Calculated properties

[r2SCAN meta-GGA] In2Mg3O6 [C2/m]: volume = 11.3 Å³/atom
[r2SCAN+rVV10] InBaLiAs2 [I-4m2]: density = 5.47 g/cm³, energy above competing phases = -55 meV/atom, cohesive energy = 3.50 eV/atom
[r2SCAN meta-GGA] VU2N4 [I4/mmm]: formation energy = -1.45 eV/atom
[r2SCAN meta-GGA] NaRhO3 [Pnma]: calculated band gap = 0.00 eV